When the reaction O-H* + BuCCH → O-(BuCCH·H)* (BuCCH = 1-hexyne) on amorphous HfO₂ with 6.7 OH/nm² (supercell area 1.19 nm², p_gas = 10 Pa) is calculated with transition-state theory on rev-vdW-DF2//r2SCAN+rVV10 (remark: this method missed its lab check on sticking probabilities; a lower path may exist; one patch of a glass that a learned potential made), the log10 of net reaction events per site per second at 150 °C, disregarding competing reactions is -11.2, the log10 of net reaction events per site per second at 250 °C, disregarding competing reactions is -9.4, the log10 of net reaction events per site per second at 350 °C, disregarding competing reactions is -8.3 and the log10 of net reaction events per site per second at 450 °C, disregarding competing reactions is -7.4. We ran transition-state theory on HSE06-D3(BJ)//r2SCAN+rVV10 on the reaction O-[C3H9Si]* + AlMe2(OiPr) → O-AlMe(OiPr)* + [C3H9Si]Me (AlMe2(OiPr) = isopropoxodimethylaluminium) at a full inhibitor layer of (dimethylamino)trimethylsilane (bound by SiMe3(NMe2) + H* → SiC3H9* + C2H7N; 2.7 per nm²), less one molecule per cell, on amorphous Al2O3 with 7.2 OH per nm² (1.11 nm² cell, gas at 10 Pa) (remark: not checked against measurements; a higher saddle may lie on the way; one patch of a glass that a learned potential made; the slab has a lower form; with estimated vibrations) and found that its log10 of net reaction events per site per second at 150 °C, disregarding competing reactions is -10.9, its log10 of net reaction events per site per second at 250 °C, disregarding competing reactions is -6.3 and its log10 of net reaction events per site per second at 350 °C, disregarding competing reactions is -3.2.